Calculated properties

r2SCAN with semicore states run on amorphous InGaZnO4, O atom (bonded to 1 In, 1 Ga and 2 Zn at 1.92 to 2.13 Å), defect-free, quenched sample 7 (remark: such values missed their lab check; a learned potential made the glass) finished: quadrupole coupling C_Q of ¹⁷O = 1.77 MHz